Computed values

* Si impurity in a Σ3(110) twist boundary of BCC W, substituting for W, 4.69 solute atoms per nm²: r2SCAN + Landauer transport (remark: this method missed its lab check on pure metals' clean boundaries; the functionals differ widely on the added resistance; may not be converged) specific resistance added to the clean boundary's 0.1 fΩ m², specific resistance 1.60 fΩ m², mean electron reflection probability 56.3 %, Landauer conductance per area 0.3511 ×10¹⁵ S/m²
* substitutional Sn on Al sites at the Σ3 (111)[1$\bar{1}$0] STGB in CsCl-structured NiAl, 7.04 solute atoms per nm²: r2SCAN + Landauer transport (remark: this method missed its lab check on pure metals' clean boundaries; may not be converged) specific resistance added to the clean boundary's -0.059 fΩ m², specific resistance 0.640 fΩ m², mean electron reflection probability 40.9 %, Landauer conductance per area 0.6383 ×10¹⁵ S/m²
* Ti at the Σ7 (321) symmetric tilt boundary with a [$\bar{1}$11] tilt axis in fcc iridium, substituting for Ir, 1.21 solute atoms per nm²: r2SCAN + Landauer transport (remark: this method missed its lab check on pure metals' clean boundaries; the solute hardly binds there; the solute's site lies off the boundary plane; may not be converged) specific resistance added to the clean boundary's 0.037 fΩ m², specific resistance 0.792 fΩ m², mean electron reflection probability 61.3 %, Landauer conductance per area 0.7745 ×10¹⁵ S/m²